Computed values

Within PBE, the alpha-quartz germanium(IV) oxide(0001) surface in #152 (d_slab = 9.6 Å) is found to have an electron affinity of 4.93 eV. the Ag4WO4(001) surface in #139 (d_slab = 4.8 Å) was studied in r2SCAN, where its electron affinity equals 3.72 eV. Within HSE06@PBE, the BPC2(110) surface in #17 (d_slab = 11.4 Å) is found to have an electron affinity of 4.41 eV. the ordered Ge0.5SiSn0.5C(010) surface in #8 (d_slab = 3.4 Å) was studied in r2SCAN, where its electron affinity equals 3.62 eV. the ordered Sc0.5Ga0.5N(11-20) surface in #156 (d_slab = 8.4 Å) was studied in HSE06, where its electron affinity equals 2.09 eV. the MgHg2STe2(11-20) surface in #156 (d_slab = 8.9 Å) was studied in PBEsol+D3(BJ), where its electron affinity equals 4.30 eV. Within r2SCAN, a neutral vacancy on the S sublattice (V_S) (next to 2 Sn and 1 Zr) in a sheet of ZrSn2S6 (supercell of 27 atoms) (remark: doubtful) is found to have an electron affinity of 5.39 eV. Within HSE06@PBE, the ordered Hf0.5Zr0.5O2(010) surface in #59 (d_slab = 7.1 Å) is found to have an electron affinity of 1.60 eV. the Ga3AsSb2(100) surface in #119 (d_slab = 8.5 Å) was studied in r²SCAN+D4, where its electron affinity equals 4.08 eV. A (110) film of GaBi (about 9 Å thick, with Sb for the outermost Bi) was studied in PBEsol, where its electron affinity equals 4.17 eV. A neutral Zr-on-Hf antisite in a sheet of Hf2ZrS4Te2 (36-atom cell) was studied in r2SCAN, where its electron affinity equals 5.04 eV. Within r2SCAN, the ordered Sc0.6In0.2Al0.2N(010) surface in #8 (d_slab = 6.7 Å) is found to have an electron affinity of 2.14 eV. the diamond-cubic germanium(111) surface in #227 (H-passivated thin film, t = 13.0 Å) was studied in PBE+D3, where its electron affinity equals 4.13 eV. A free-standing 2D crystal of moly disulfide was studied in HSE06@PBE, where its electron affinity equals 3.88 eV. Within HSE06@PBE, a free-standing 2D crystal of 3R-molybdenum(IV) selenide (1-layer) is found to have an electron affinity of 3.34 eV. Within r2SCAN, the beta-InGaO3(100) surface (d_slab = 19.1 Å) is found to have an electron affinity of 4.48 eV. Within r²SCAN+rVV10, a free-standing 2D crystal of ordered Sn0.5Ge0.5Te (remark: doubtful) is found to have an electron affinity of 3.50 eV. Within PBE+D3(BJ), the ordered NaBr0.5Cl0.5(110) surface in #123 (d_slab = 8.7 Å) is found to have an electron affinity of 1.87 eV. Within HSE06@PBE, a sheet of AgP2BiSe6 in R-3 (3 layers) (remark: doubtful) is found to have an electron affinity of 3.88 eV. Within r2SCAN, the SrMgO2(001) surface in #62 (d_slab = 17.1 Å) is found to have an electron affinity of 2.49 eV. the Cs2NaFeF6(110) surface in #225 (d_slab = 6.1 Å) was studied in PBEsol, where its electron affinity equals 4.17 eV. the ordered Hf0.5Ti0.5O2(001) surface in #13 (d_slab = 5.1 Å) was studied in HSEsol, where its electron affinity equals 2.60 eV. the YPb2TaO6(010) surface in #38 (d_slab = 6.2 Å) was studied in r2SCAN, where its electron affinity equals 2.02 eV. Within PBEsol, the (11-20) surface of Cd2ZnS2Se in P3m1 (8.3 Å film) is found to have an electron affinity of 4.29 eV. Within PBE, the ordered In0.5Al0.5N(11-20) surface in #156 (d_slab = 9.9 Å) is found to have an electron affinity of 4.22 eV. A free-standing 2D crystal of ordered InSe0.5S0.5 in #156 (1-layer) was studied in PBE+D3(BJ) (remark: doubtful), where its electron affinity equals 4.56 eV. A free-standing 2D crystal of diarsenic triselenide in #14 (2 monolayers) was studied in HSE06@PBE, where its electron affinity equals 3.74 eV. Within r2SCAN, a free-standing 2D crystal of In2GaSe3 in #1 (2 monolayers) is found to have an electron affinity of 4.20 eV. Within PBEsol, a sheet of Pt4Se3S5 (remark: doubtful) is found to have an electron affinity of 4.40 eV. The (001) surface of SnGe2O6 in C2/c (5.3 Å film) was studied in PBEsol, where its electron affinity equals 5.76 eV. Within PBE0@PBE, the ordered AlP0.5As0.5(010) surface in #8 (d_slab = 17.9 Å) is found to have an electron affinity of 3.92 eV. Within PBEsol+D3(BJ), the (111) surface of antifluorite Mg2Ge in Fm-3m (14.8 Å film) is found to have an electron affinity of 2.35 eV.